| compound | symmetry | case | method | remark | direct nonradiative multiphonon electron capture cross section at T = 300 K, initial charge state 0 [cm²] |
|---|---|---|---|---|---|
| 2H-tungsten disulphide | P6₃/mmc, #194 | H at an interstitial site (Hᵢ), total magnetization (μB): 1 for q = 0, 0 for q = -1 | HISS + one-dimensional multiphonon theory with HSE06 coupling | such values missed their lab check badly, and real capture can be far faster | 2.2e-15 |
| diamond cubic silicon | - | Al–N defect pair (AlSi–NSi), total magnetization (μB): 0 for q = 0, 1 for q = -1 | r2SCAN + one-dimensional multiphonon theory with HSE06 coupling | such values missed their lab check badly, and real capture can be far faster | 5.9e-17 |